DFT results

With MACE-MPA-0 (machine-learned potential), we obtain for orthorhombic PZT 50/50 [Pmm2] (+1% isotropic strain within the (001) plane) an energy difference ΔE with respect to the unstrained lattice of 0.551 meV atom⁻¹ and an average in-plane stress (tensile positive) of 0.514 GPa.
Calculations on PbGe4 [I-4m2] (+2.4% biaxial strain in the (001) plane) with PBEsol yield a strain along the (001) plane normal of -2.232 %.